First-principles data

r²SCAN run on KInO2 (P-3m1) finished: formation energy = -1.8 eV/atom
SOGGA run on WCu2Ni (Pmmm) finished: formation energy = 0.3 eV/atom
LDA run on PbAg2Se2 (P-3m1) finished: formation energy = -0.2 eV/atom
PBEsol run on Ag2CdSiSe2Te2 (C2) finished: formation energy = -0.2 eV/atom
MS-B86bl run on Y3LuCo4 (Cm) (remark: doubtful: it includes the strain energy of another functional's geometry) finished: formation energy = -0.1 eV/atom
MS-PBEl run on Ca6SSe3Te2 (C2/m) (remark: doubtful: it includes the strain energy of another functional's geometry) finished: formation energy = -1.9 eV/atom
r²SCAN run on Cd3ZnS3Se (P3m1) finished: formation energy = -0.8 eV/atom
r²SCAN run on YTi2Rh3 (P4/mmm) finished: formation energy = -0.8 eV/atom
PET-OMat-S+D3(BJ) (machine-learned potential) run on K2ZnSiTe4 (I-42m) finished: formation energy = -0.6 eV/atom
r²SCAN+SOC run on Ti2SnS5Te (P1) (remark: doubtful: it includes the strain energy of another functional's geometry) finished: formation energy = -1.0 eV/atom
WC run on LiCuS (P63/mmc) finished: formation energy = -0.7 eV/atom
HSE06 run on Ta2WMoC4 (P3m1) (remark: doubtful: it includes the strain energy of another functional's geometry) finished: formation energy = -0.1 eV/atom
LDA run on WMoRuNi (Pmmm) (remark: doubtful: it includes the strain energy of another functional's geometry) finished: formation energy = 0.0 eV/atom
WC run on NbRhSn half-Heusler finished: formation energy = -0.5 eV/atom
PBEsol run on MgHgZnS3 (Pmm2) finished: formation energy = -0.8 eV/atom
r²SCAN+rVV10 run on Ru3Rh2Al5 (P2/m) finished: formation energy = -0.9 eV/atom